{"compound": "lithium orthotitanate", "space_group": "P4̄2₁c", "method": "r²SCAN", "E_f [eV/atom]": -2.50}
{"compound": "TiGa2", "space_group": "Cmmm", "method": "r²SCAN", "cell volume per atom [Å^3/atom]": 15.4}